Calculated properties

r²SCAN gives O vacancy near the amorphous HfO₂/amorphous In₂O₃ interface (a-HfO₂ side, 4.2 Å from interface 2, site with 3 Hf nearest neighbors) (remark: one site in one model; shallow levels aren't counted; a lower structure may be missing) an only stable charge state within the gap of amorphous In₂O₃ of 2 e.